Task: estimate the DFT (PBE) result for a 2D slab of HAlSO (remark: doubtful: the cell and its end members may not have kept one structure).
Answer: alloy formation energy referenced to the corresponding HAlO₂ and HAlS₂ sheets -8.404 meV/atom

Task: estimate the r2SCAN+D3(BJ)-ATM result for a 2D slab of H₂Al₂S₃O (remark: doubtful: the cell and its end members may not have kept one structure).
Answer: alloy formation energy referenced to the corresponding HAlO₂ and HAlS₂ sheets 127.2 meV/atom